First-principles data

## scandium zirconium telluride ScZr4Te8 (C2/m, #12), start: r²SCAN
G0W0@r²SCAN results
Fermi-level renormalisation factor Z from single-shot GW on r²SCAN: 0.662
Fermi-level band narrowing in r2SCAN-based single-shot GW: -3 %
occupied quasiparticle bandwidth from one-shot GW on r2SCAN: 5.90 eV

## yttrium nickel carbide Y4Ni13C4 (Cmmm, #65)
r²SCAN results
remark: the magnetic order is undecided
maximum local magnetic moment: 0.13 μB
μ_0M: 0.02 T
modulus of the electron spin polarization P(E_F): 3 %
min(E_non-FM) − E_FM: -1 meV per magnetic atom

## CdAlSbSe (I212121, #24), temperature: 600, bands: hse06, carriers: holes, doping: 19
phonons at Γ and the response to a field (r²SCAN+rVV10) results
static relative permittivity supplied to AMSET: 12.1
polar phonon effective energy ħω_eff: 20 meV

## MAB phase Mn2AlB2 (Cmmm)
r²SCAN results
width of the spectral range with hyperbolic behavior: 0.00 eV
C* (CIE L*C*h): 3
CIE L*: 72.5
CIELAB red–green component: 3
b* value: 1
minimum ħω_p over polarizations: 3.52 eV